Q: What does MACE-MPA-0+D3(BJ) (machine-learned potential) give for Sb substituting for Sn in ZrSnSSe3 (P3m1) (1 in 4)?
A: The substitution energy is 0.60 eV.

Task: estimate the PBE result for the (11-20) surface of ferroelectric LiTaO3 (R3c) (7.8 Å film).
Answer: electron affinity 3.91 eV